Calculated properties

- Sc₂CaSe₃ (Immm): r2SCAN meta-GGA Sc–Se nearest-neighbor distance 2.74 angstrom, Ca–Se nearest-neighbor distance 2.81 angstrom
- C₁₅H₂₀ClNO₃ (P-1): r2SCAN+rVV10 C–H nearest-neighbor distance 1.08 angstrom, C–O nearest-neighbor distance 1.23 angstrom, C–N nearest-neighbor distance 1.36 angstrom, nearest-neighbour C–C distance 1.39 angstrom, C–Cl nearest-neighbor distance 1.81 angstrom
- CeMnI6 (P-31m): r2SCAN+U+rVV10 Mn–I nearest-neighbor distance 2.92 angstrom, Ce–I nearest-neighbor distance 3.02 angstrom
- Rb2UNpSe6 (Fm-3m): r2SCAN+rVV10 U–Se nearest-neighbor distance 2.66 angstrom, Np–Se nearest-neighbor distance 2.76 angstrom, Rb–Se nearest-neighbor distance 3.84 angstrom
- C₁₃H₂₀ClGaN₂O₂ (P-1): r2SCAN+rVV10 H–C nearest-neighbor distance 1.08 angstrom, C–O nearest-neighbor distance 1.29 angstrom, N–C nearest-neighbor distance 1.32 angstrom, Ga–O nearest-neighbor distance 1.89 angstrom, Ga–Cl nearest-neighbor distance 2.24 angstrom
- RbSnPO4 (P21/m): r2SCAN meta-GGA P–O nearest-neighbor distance 1.51 angstrom, Sn–O nearest-neighbor distance 2.11 angstrom, Rb–O nearest-neighbor distance 2.83 angstrom
- PtLa₂O₄ (I4/mmm): r2SCAN meta-GGA Pt–O nearest-neighbor distance 2.03 angstrom, La–O nearest-neighbor distance 2.38 angstrom
- Pd₂MnTe₃ (C2/m): r2SCAN meta-GGA Pd–Te nearest-neighbor distance 2.61 angstrom, Mn–Te nearest-neighbor distance 2.76 angstrom
- CuPt₆Mo (P4/mmm): r2SCAN meta-GGA Mo–Pt nearest-neighbor distance 2.74 angstrom, nearest-neighbour Pt–Pt distance 2.74 angstrom, Pt–Cu nearest-neighbor distance 2.75 angstrom
- Al₄ZnRh (I4₁/amd): r2SCAN meta-GGA Rh–Al nearest-neighbor distance 2.51 angstrom, Zn–Al nearest-neighbor distance 2.59 angstrom
- AuPt₂Sr₅ (I4/mcm): r2SCAN meta-GGA nearest-neighbour Pt–Pt distance 2.81 angstrom, Sr–Pt nearest-neighbor distance 3.14 angstrom, Sr–Au nearest-neighbor distance 3.47 angstrom
- CaGeBr₄ (C2/m): r2SCAN+rVV10 Ge–Br nearest-neighbor distance 2.81 angstrom, Ca–Br nearest-neighbor distance 2.87 angstrom
- NO₆Cl (C2/c): r2SCAN+rVV10 N–O nearest-neighbor distance 1.12 angstrom, Cl–O nearest-neighbor distance 1.44 angstrom
- C₆H₁₀AuCl (P4₁): r2SCAN+rVV10 C–H nearest-neighbor distance 1.09 angstrom, nearest-neighbour C–C distance 1.24 angstrom, Au–C nearest-neighbor distance 2.14 angstrom, Au–Cl nearest-neighbor distance 2.29 angstrom
- PaCl₃ (Cmcm): r2SCAN+rVV10 Pa–Cl nearest-neighbor distance 2.73 angstrom
- Tm₆SeO₁₂ (R-3): r2SCAN meta-GGA Se–O nearest-neighbor distance 1.84 angstrom, Tm–O nearest-neighbor distance 2.13 angstrom
- PtK₂Te₃O₁₂ (R-3m): r2SCAN meta-GGA Te–O nearest-neighbor distance 1.89 angstrom, Pt–O nearest-neighbor distance 2.00 angstrom, K–O nearest-neighbor distance 2.92 angstrom
- Ni₂Ra₂KF₉ (R3m): r2SCAN+U Ni–F nearest-neighbor distance 1.95 angstrom, Ra–F nearest-neighbor distance 2.74 angstrom, K–F nearest-neighbor distance 2.82 angstrom
- Y3Si2S8At (C2/c): r2SCAN meta-GGA Si–S nearest-neighbor distance 2.11 angstrom, Y–S nearest-neighbor distance 2.85 angstrom, Y–At nearest-neighbor distance 3.17 angstrom
- Ba2CaPt4Ga3 (P-4m2): r2SCAN meta-GGA Pt–Ga nearest-neighbor distance 2.55 angstrom, Ca–Pt nearest-neighbor distance 2.81 angstrom, Ba–Pt nearest-neighbor distance 3.41 angstrom
- Au₃Nb₂Ta₄C₃ (C2/c): r2SCAN meta-GGA Ta–C nearest-neighbor distance 2.16 angstrom, Nb–C nearest-neighbor distance 2.19 angstrom, Ta–Au nearest-neighbor distance 2.89 angstrom
- Ca4GeSb (C2/c): r2SCAN meta-GGA Ca–Ge nearest-neighbor distance 3.04 angstrom, Ca–Sb nearest-neighbor distance 3.23 angstrom
- NpLa₃K₄Se₈ (R-3m): r2SCAN+rVV10 Np–Se nearest-neighbor distance 2.97 angstrom, La–Se nearest-neighbor distance 3.02 angstrom, K–Se nearest-neighbor distance 3.31 angstrom
- NbHfB₂ (Amm2): r2SCAN meta-GGA nearest-neighbour B–B distance 1.87 angstrom, Nb–B nearest-neighbor distance 2.42 angstrom, Hf–B nearest-neighbor distance 2.48 angstrom